{"formula": "MnFe4Pd2Ni", "sg": "P4/mmm", "case": "+2.4% uniaxial strain along [100]", "xc": "r2SCAN", "net magnetization [μB per atom]": 2.14}
{"formula": "OsF2I2", "sg": "Cmmm", "xc": "rVV10", "remark": "doubtful: the result may have an error that comes from the set-up or the analysis", "highest spin magnetic moment among all atomic sites [Bohr magnetons]": 0.956}